compound	symmetry	system	functional	remark	result
low-density amorphous InGaZnO4 (4.75 g/cm³)	-	Ga atom (bonded to 4 O; 3.33 Å from the defect) at interstitial H (charge -1; as a hydroxyl; nearest metals Ga at 2.4 Å, Zn at 2.7 Å, In at 2.7 Å, In at 2.9 Å and Ga at 2.9 Å)	r2SCAN	such values missed their lab check; a learned potential made the glass; it may ionize in a larger cell; metals trap two of the electrons, and in HSE06 such forms are almost never as stable as charge +1	quadrupole coupling C_Q of ⁷¹Ga -16.0 MHz; field-gradient asymmetry η 0.29
Si(100)(2×1)-H, one H atop each dimer atom	-	etch step (*Si)2(*SiH)SiH + H2(g) → (*Si)(*SiH)SiH2 + *SiH (H2 breaking the Si-Si back bond), lateral cell area of 1.18 nm²	RPBE//r²SCAN+rVV10	r2SCAN+rVV10 missed its lab check on barriers	activation barrier (from the adsorbed state) 2.58 eV; transition-state energy (relative to the separated reactants) 2.66 eV; reverse barrier 1.85 eV; overall barrier (largest rise from any state to a later one) 2.66 eV
amorphous SiO2 with 4.1 OH/nm²	-	band of the O-H stretch of hydrogen-bonded OH bonded to Si (the lower in wavenumber of 2 such; one mode per cell) at the reacting site before the step O-H* + O-SiCl3* → (O)2SiCl2* + HCl (earlier: SiCl4 binds at O-H and loses Cl as HCl), lateral cell size 1.5 nm²	r²SCAN+rVV10	not checked against measurements; one small patch, and a learned potential made the glass	infrared intensity (per cell, field normal to the surface) 0.0 km/mol
monoclinic hafnia	P21/c	O interstitial, M_tot = 0 μ_B at q = 0, M_tot = 1 μ_B at q = -1	DD-r²SCAN	a lower electronic state was found; one charge is never the lowest (negative U); one vibration describes it poorly; the host also self-traps holes; from an extrapolated curve; such barriers missed their lab check, and real ones can be far lower	Marcus capture barrier (hole capture at charge -1) 0.01 eV